When Cd at the Ag position (Cd_Ag) (site 1 of 2) in AgCrS₄Ti (P2/m, No. 10) (substituted fraction x = 1/4) is calculated with PBEsol+DMFT, the largest paramagnetic-state d-shell local moment at long times is 2.903 μB and the maximum instantaneous local moment of a d shell is 3.171 μB.